PBEsol+D3 gives CdAu2SiSe2Te2 [C2] a calculated smallest direct gap of 0.662 eV. HSE06+BSE gives Sc2Ba3O6 [I4/mmm] a binding energy of the lowest direct exciton of 0.642 eV and a refractive index at 589 nm with excitons of 2.040. PBEsol gives Al4In4SbAs7 [R3m] (remark: without LO-TO splitting) a highest zone-center phonon of 359 cm⁻¹. HSE06 gives FeTi2Hf [Immm] a lowest optical phonon at the zone centre (negative if imaginary) of 96.81 cm⁻¹. PET-OMAD-S (machine-learned potential) gives Al3GaSc3Ge2 [P-62m] a formation energy of -0.60 eV per atom. r2SCAN predicts that InIrCa2N [P4/mmm] has a calculated band gap of 0.00 eV. r2SCAN-L predicts that Pt2Nb3 [I4/mmm] has a volume of 16.8 Å³ per atom. AM05 predicts that NiSi [Pmmn] has a density of states within about 0.2 eV of the Fermi level of 0.278 states/eV per atom and a mean Fermi velocity of 5.773 10⁵ m/s. rev-vdW-DF2 gives Cu3Au-type Ir3Ta (at 8 gigapascals) a density of states within about 0.2 eV of the Fermi level of 0.346 states/eV per atom and a mean Fermi velocity of 6.348 10⁵ m/s. rSCAN predicts that Ti2MgO5 [Cmcm] (at the lattice parameters of MgHf2O5) has a calculated band gap of 2.82 eV. As measured, unstrained Ti2MgO5 (pseudobrookite, Cmcm) has a band gap of 3.4 eV. HSE06 predicts that Al5GaN5P [P3m1] (under biaxial strain of +3% in the (0001) plane, other dimensions fixed) has a calculated band gap of 0.00 eV. HSE06 predicts that CrNb5 [Cmmm] (at 20 gigapascals) has a calculated band gap of 0.00 eV. PBEsol gives KB2NbO6 [R-3] a volume of 12.6 Å³ per atom. mBEEF predicts that Ga2MgGe2 [I4/mmm] has a density of states within about 0.2 eV of the Fermi level of 0.350 states/eV per atom. HSE06 gives AgAuSn [I4mm] (remark: without LO-TO splitting) a highest zone-center phonon of 151 cm⁻¹. r2SCAN predicts that KCsBrI [R3m] (remark: doubtful) has a hole mass (harmonic mean over directions) of 1.665 m_e.